Within r2SCAN+rVV10, polar orthorhombic (Pca21) ZrO2 with Ce on 12.5% of the cation sites ((111) film at -2% biaxial strain, one quasi-random Zr28Ce4O64 cell) (remark: not checked against measurements) is found to have an orientationally averaged static dielectric constant, clamped cell of 27.6, a through-thickness static dielectric constant at fixed strain of 28.4, a tr(ε∞)/3 of 5.31, a long-axis (a) static dielectric constant, strain-clamped of 22.4, a static dielectric tensor component ε22 at constant strain of 27.4 and a polar-axis (c) static dielectric constant, strain-clamped of 32.9. Within DFT-LDA, tetragonal P42/nmc HfO₂ with Ba substituting 3.12% of the cation sites and charge-compensating vacancies on 1.56% of the O sites (-2% biaxial strain relative to the polar phase's (111) plane, lowest-energy orientation for this phase, one Hf₃₁BaO₆₃ SQS cell) (remark: the same calculation in r2SCAN+rVV10 missed its lab check; the tetragonal cell is distorted, and is tetragonal only on average) is found to have an orientationally averaged static dielectric constant, clamped cell of 26.6, a clamped out-of-plane static dielectric constant, with the fourfold axis tilted about 55° from the normal of 27.9, a minimum principal static dielectric constant (clamped, constant strain) of 20.5, an intermediate principal value of the clamped static dielectric tensor of 27.8 and a largest principal static dielectric constant at fixed strain of 31.6. vacancy-compensated Ca-doped Pca2₁ HfO₂, Ca on 3.12% of cation sites and vacancies on 1.56% of O sites ((111) film, in-plane biaxial strain -3%, a single quasi-random Hf₃₁CaO₆₃ configuration) was studied in DFT-LDA (remark: not checked against measurements), where its orientationally averaged static dielectric constant, clamped cell equals 20.5, its through-thickness static dielectric constant at fixed strain equals 22.4, its tr(ε∞)/3 equals 5.12, its long-axis (a) static dielectric constant, strain-clamped equals 17.8, its static dielectric tensor component ε22 at constant strain equals 21.3 and its polar-axis (c) static dielectric constant, strain-clamped equals 22.3. vacancy-compensated Ni-doped Pca2₁ Hf₀.₅Zr₀.₅O₂, Ni on 6.25% of cation sites and vacancies on 3.12% of O sites (no applied stress, one SQS realization with cell contents Hf₁₅Zr₁₅Ni₂O₆₂) was studied in r2SCAN+rVV10, where its orientationally averaged static dielectric constant, clamped cell equals 22.9, its long-axis (a) static dielectric constant, strain-clamped equals 19.6, its static dielectric tensor component ε22 at constant strain equals 23.5 and its polar-axis (c) static dielectric constant, strain-clamped equals 25.5. perovskite CaTiO₃:Hf (6 Hf_Ti per 8 f.u.) (single stress-free SQS, space group P1, pseudocubic axes a ≤ b ≤ c, single-domain response at 0 K and constant strain) was studied in DFT (PBEsol) (remark: the same calculation in r2SCAN+rVV10 missed its lab check; the cell is polar, so this may be a frozen ferroelectric's response; r2SCAN+rVV10 overestimates undoped CaTiO3's permittivity), where its Tr(ε_static)/3 equals 40.4, its a-axis static dielectric constant equals 57.1, its b-axis static dielectric constant equals 37.5 and its c-axis static dielectric constant equals 26.6. polar orthorhombic (Pca21) HfO2 with La on 6.25% of the cation sites and compensating vacancies on 1.56% of the O sites ((001) film at +3% biaxial strain, one quasi-random Hf30La2O63 cell) was studied in r2SCAN+rVV10 (remark: not checked against measurements), where its orientationally averaged static dielectric constant, clamped cell equals 26.7, its through-thickness static dielectric constant at fixed strain equals 28.4, its tr(ε∞)/3 equals 4.66, its long-axis (a) static dielectric constant, strain-clamped equals 21.2, its static dielectric tensor component ε22 at constant strain equals 30.7 and its polar-axis (c) static dielectric constant, strain-clamped equals 28.4. Within DFT-LDA, tetragonal (P42/nmc) Hf0.5Zr0.5O2 (clamped to the polar phase's (101) plane at +1% biaxial strain, in its own lowest orientation, one quasi-random Hf16Zr16O64 cell) (remark: the same calculation in r2SCAN+rVV10 missed its lab check) is found to have an orientationally averaged static dielectric constant, clamped cell of 49.5, a clamped out-of-plane static dielectric constant, with the fourfold axis tilted about 45° from the normal of 39.3, a minimum principal static dielectric constant (clamped, constant strain) of 18.8, an intermediate principal value of the clamped static dielectric tensor of 62.1 and a largest principal static dielectric constant at fixed strain of 67.5. Within r2SCAN+rVV10 with PBEsol's Born charges and ε∞, anatase TiO2 ((100) film at -0.5% biaxial strain, space group Imma, the ideal anatase cell's axes, single domain at 0 K and fixed strain) (remark: this method missed its lab check) is found to have a Tr(ε_static)/3 of 46.9, a static k value in the film thickness direction of 60.7, an a-axis static dielectric constant of 60.7, a b-axis static dielectric constant of 52.8 and a c-axis static dielectric constant of 27.2. Within r2SCAN+rVV10, monoclinic (P21/c) ZrO2 with La on 12.5% of the cation sites and compensating vacancies on 3.12% of the O sites, with the dopants clustered on neighbouring sites (relaxed lattice, Zr₂₈La₄O₆₂ simulation cell) (remark: a more distorted form of the stress-free monoclinic phase is lower) is found to have an orientationally averaged static dielectric constant, clamped cell of 25.6, a minimum principal static dielectric constant (clamped, constant strain) of 20.4, an intermediate principal value of the clamped static dielectric tensor of 23.3 and a largest principal static dielectric constant at fixed strain of 33.1. Within DFT-LDA, anatase TiO2 with 4 Al for Ti and 2 O vacancies in 8 formula units (lowest arrangement found, stress-free, space group P1, the ideal anatase cell's axes a ≤ b, single domain at 0 K and fixed strain) (remark: the same calculation in r2SCAN+rVV10 missed its lab check; the anatase cell is probably only metastable; the anatase cell is partly reconstructed) is found to have a Tr(ε_static)/3 of 14.7, an a-axis static dielectric constant of 11.4, a b-axis static dielectric constant of 16.7 and a c-axis static dielectric constant of 16.1. Within DFT (PBEsol), tetragonal P42/nmc HfO₂ with Si and Ti substituting 3.12% and 3.12% of the cations, respectively (no applied stress, one SQS realization with cell contents Hf₃₀SiTiO₆₄) (remark: the same calculation in r2SCAN+rVV10 missed its lab check; the tetragonal cell is distorted, and is tetragonal only on average) is found to have an orientationally averaged static dielectric constant, clamped cell of 37.2, a minimum principal static dielectric constant (clamped, constant strain) of 20.7, an intermediate principal value of the clamped static dielectric tensor of 42.0 and a largest principal static dielectric constant at fixed strain of 48.8. Within r2SCAN meta-GGA, monoclinic P21/c Hf₀.₅Zr₀.₅O₂ with 3.12% cation-site Sr doping and 1.56% of O sites vacant for charge compensation (+2% biaxial strain relative to the polar phase's (001) plane, lowest-energy orientation for this phase, one Zr₁₆Hf₁₅SrO₆₃ SQS cell) (remark: not checked against measurements) is found to have an orientationally averaged static dielectric constant, clamped cell of 19.0, a static permittivity normal to the film at fixed strain, with its long axis in the film's plane and its twofold axis in the film's plane of 21.3, a tr(ε∞)/3 of 4.63, a minimum principal static dielectric constant (clamped, constant strain) of 16.1, an intermediate principal value of the clamped static dielectric tensor of 19.6 and a largest principal static dielectric constant at fixed strain of 21.4. Within r2SCAN meta-GGA, O-deficient t-HfO₂ (P42/nmc) with 3.12% of O sites vacant and uncompensated (in-plane lattice fixed to that of the (001)-oriented polar phase under -2% biaxial strain, own lowest-energy orientation, Hf₃₂O₆₂ supercell) (remark: the same calculation in r2SCAN+rVV10 missed its lab check; the tetragonal cell is distorted, and is tetragonal only on average; functionals disagree widely) is found to have an orientationally averaged static dielectric constant, clamped cell of 32.1, a static εzz at fixed strain (z along both the film normal and the fourfold axis) of 18.3, a minimum principal static dielectric constant (clamped, constant strain) of 18.2, an intermediate principal value of the clamped static dielectric tensor of 35.2 and a largest principal static dielectric constant at fixed strain of 42.7. Within r2SCAN meta-GGA, Ti-doped m-ZrO₂ (P21/c), 6.25 cat% Ti (+1% biaxial strain relative to the polar phase's (111) plane, lowest-energy orientation for this phase, one Zr₃₀Ti₂O₆₄ SQS cell) (remark: not checked against measurements) is found to have an orientationally averaged static dielectric constant, clamped cell of 23.3, an out-of-plane static permittivity at fixed strain, long axis about 55° and twofold axis about 55° from the film normal, with the normal inside the obtuse monoclinic angle of 24.9, a tr(ε∞)/3 of 5.15, a minimum principal static dielectric constant (clamped, constant strain) of 19.1, an intermediate principal value of the clamped static dielectric tensor of 24.8 and a largest principal static dielectric constant at fixed strain of 25.9. (Al, F) co-doped rutile TiO₂ with 1 Al replacing Ti and 1 F replacing O in 8 formula units (lowest-energy configuration found, (110) film epitaxially strained to MoO₂, space group P1, ideal rutile axes with a ≤ b, single domain at 0 K and constant strain) was studied in DFT-LDA (remark: the same calculation in r2SCAN+rVV10 missed its lab check; the cell is polar, so this may be a frozen ferroelectric's response; undoped rutile TiO2 comes out much too soft), where its Tr(ε_static)/3 equals 56.7, its static k value in the film thickness direction equals 45.0, its a-axis static dielectric constant equals 44.1, its b-axis static dielectric constant equals 46.6 and its c-axis static dielectric constant equals 79.4. Within HSE06 hybrid DFT, vacancy-compensated Nd-doped Pca2₁ ZrO₂, Nd on 6.25% of cation sites and vacancies on 1.56% of O sites (no applied stress, one SQS realization with cell contents Zr₃₀Nd₂O₆₃) is found to have an orientationally averaged static dielectric constant, clamped cell of 25.7, a long-axis (a) static dielectric constant, strain-clamped of 21.5, a static dielectric tensor component ε22 at constant strain of 27.0 and a polar-axis (c) static dielectric constant, strain-clamped of 28.6. Within HSE06 hybrid DFT, baddeleyite-type (P21/c) ZrO₂ with Sn substituting 6.25% of the cations and uncompensated vacancies on 1.56% of the O sites (no applied stress, one SQS realization with cell contents Zr₃₀Sn₂O₆₃) (remark: not checked against measurements) is found to have an orientationally averaged static dielectric constant, clamped cell of 19.9, a tr(ε∞)/3 of 4.60, a minimum principal static dielectric constant (clamped, constant strain) of 16.7, an intermediate principal value of the clamped static dielectric tensor of 20.6 and a largest principal static dielectric constant at fixed strain of 22.5. Within DFT-LDA, anatase TiO₂ co-doped with 1 Bi on Ti and 1 F on O sites per 8 formula units (lowest-energy ordering found, stress-free Cm structure, ideal anatase setting with a ≤ b, clamped single-domain response at 0 K) (remark: the same calculation in r2SCAN+rVV10 missed its lab check; functionals give different space groups; the cell is polar, so this may be a frozen ferroelectric's response) is found to have a Tr(ε_static)/3 of 50.7, an a-axis static dielectric constant of 35.2, a b-axis static dielectric constant of 90.2 and a c-axis static dielectric constant of 26.8. tetragonal P42/nmc Hf₀.₅Zr₀.₅O₂ with Mg substituting 6.25% of the cation sites and charge-compensating vacancies on 3.12% of the O sites (+2% biaxial strain relative to the polar phase's (001) plane, lowest-energy orientation for this phase, one Hf₁₅Zr₁₅Mg₂O₆₂ SQS cell) was studied in DFT-LDA (remark: the same calculation in r2SCAN+rVV10 missed its lab check; the tetragonal cell is distorted, and is tetragonal only on average), where its orientationally averaged static dielectric constant, clamped cell equals 34.3, its out-of-plane static dielectric constant (constant strain, c axis in plane) equals 35.3, its minimum principal static dielectric constant (clamped, constant strain) equals 21.2, its intermediate principal value of the clamped static dielectric tensor equals 35.3 and its largest principal static dielectric constant at fixed strain equals 46.5. Within DFT (PBEsol), Sr-deficient perovskite SrTiO₃ with 1 Sr-site vacancy and 2 Sr-site Nd per 4 f.u. (energetically preferred among the configurations studied, no residual stress, space group No. 8 (Cm), a ≤ b ≤ c (pseudocubic), monodomain at 0 K with strain held fixed) (remark: the same calculation in r2SCAN+rVV10 missed its lab check; a very soft mode makes the permittivity uncertain along one axis; functionals disagree over twofold along one direction; the cell is polar, so this may be a frozen ferroelectric's response; omits the quantum motion that keeps real SrTiO3 non-polar) is found to have a Tr(ε_static)/3 of 261, an a-axis static dielectric constant of 550, a b-axis static dielectric constant of 107 and a c-axis static dielectric constant of 125. t-phase Hf₀.₅Zr₀.₅O₂ (space group P42/nmc) with 6.25 cation% Ti (-3% biaxial strain relative to the polar phase's (001) plane, lowest-energy orientation for this phase, one Hf₁₅Zr₁₅Ti₂O₆₄ SQS cell) was studied in DFT (PBEsol) (remark: the same calculation in r2SCAN+rVV10 missed its lab check; the tetragonal cell is distorted, and is tetragonal only on average), where its orientationally averaged static dielectric constant, clamped cell equals 43.0, its static εzz at fixed strain (z along both the film normal and the fourfold axis) equals 19.2, its minimum principal static dielectric constant (clamped, constant strain) equals 19.0, its intermediate principal value of the clamped static dielectric tensor equals 48.7 and its largest principal static dielectric constant at fixed strain equals 61.3. NaTaO₃ perovskite (monodomain (001) epilayer at 0 K, -1% equibiaxial strain, Pnma, pseudocubic a ≤ b, fixed-strain boundary conditions) was studied in DFT (PBEsol) (remark: the same calculation in r2SCAN+rVV10 missed its lab check; the soft mode is very sensitive to the pseudopotentials), where its Tr(ε_static)/3 equals 167, its static k value in the film thickness direction equals 280, its a-axis static dielectric constant equals 110, its b-axis static dielectric constant equals 110 and its c-axis static dielectric constant equals 280. FE-phase HfO₂ (Pca21) with [Sr] = 6.25% of cation sites, compensating [V_O] = 3.12% of O sites and the dopants filling consecutive cation c-planes one by one (relaxed lattice, Hf₃₀Sr₂O₆₂ simulation cell) was studied in DFT (PBEsol), where its orientationally averaged static dielectric constant, clamped cell equals 23.6, its long-axis (a) static dielectric constant, strain-clamped equals 21.2, its static dielectric tensor component ε22 at constant strain equals 24.1 and its polar-axis (c) static dielectric constant, strain-clamped equals 25.4. polar orthorhombic (Pca21) HfO2 with Sc on 3.12% of the cation sites and H on 1.56% of the anion sites (stress-free, one quasi-random Hf31ScO63H cell) was studied in HSE06 hybrid DFT, where its orientationally averaged static dielectric constant, clamped cell equals 20.6, its long-axis (a) static dielectric constant, strain-clamped equals 18.2, its static dielectric tensor component ε22 at constant strain equals 22.1 and its polar-axis (c) static dielectric constant, strain-clamped equals 21.4.